Simulation summary

HSE run on an Al vacancy near the interface of SiO2 on the polar faces of Al0.25Ga0.75N, 5.9 Å into the Al0.25Ga0.75N from interface 1, the metal face, (0001), of Al0.25Ga0.75N against SiO2, at a site bonded to 4 N (remark: one site in one model; this method missed its lab check) finished: isotropic N-14 hyperfine coupling of the atom with the most spin (charge state -2) = 34.2 MHz
HSE run on N_O + H near the interface of amorphous SiO2 on amorphous InGaZnO4, d_int = 1.3 Å (in a-InGaZnO4, from interface #1) (remark: one site in one model; the passivant doesn't stay bonded at the defect; its depth differs with its charge; this method missed its lab check) finished: isotropic N-14 hyperfine coupling of the atom with the most spin (charge state +1) = 36.2 MHz